DFT results

F2 Li2 Mn1 O8 P2 V1 in #2 | r2SCAN+U | mean electron mass 32.00 electron masses
Ge4 Ho2 Nb3 in #62 | r2SCAN | states at the Fermi level per eV per atom of its element (Ho 5d) 0.24 | states at the Fermi level per eV per atom of its element (Nb 4d) 0.64 | states at the Fermi level per eV per atom of its element (Ge 4s) 0.005 | states at the Fermi level per eV per atom of its element (Ge 4p) 0.096
Li4 O6 Pd1 Sn1 in #5 | r2SCAN shifted to the HSE06 gap | onset of direct absorption at 1 per μm 3.96 eV | calculated onset above band gap 0.32 eV | onset of direct absorption at 10 per μm 4.14 eV | direct absorption at 589 nm 0.00 per μm | efficiency of an ideal solar cell 0.5 μm thick by direct absorption 0.1 %
Hg3TiO2F6 in R-3m | r2SCAN+rVV10 | electron density of states mass 0.41 m_e | effective density of conduction states at 300 K 6.6e+18 per cm³ | distance to the next conduction band 1.44 eV | hole mass 2.0 m_e | hole density of states mass 2.8 m_e | effective density of valence states at 300 K 1.1e+20 per cm³
Gd1 H3 Ni1 O7 S1 in #62 | r2SCAN+U | distance to the next conduction band of its spin 0.00 eV | hole mass 12 m_e | hole density of states mass 13 m_e | effective density of valence states at 300 K 1.2e+21 per cm³ | distance to the next valence band of its spin 0.00 eV
Hf2TiTaN in P4/mmm | r2SCAN | reflectance (450 nm) 48 % | reflectance (550 nm) 54 % | reflectance (633 nm) 54 % | reflectance (650 nm) 54 %
Au3 Pd3 Ti2 in #155 | r2SCAN | mean Bader charge (Ti) 1.59 e | mean Bader charge (Pd) -0.43 e | mean Bader charge (Au) -0.63 e
Au1 Ga4 Pd1 in #123 | r2SCAN | bulk modulus 95 GPa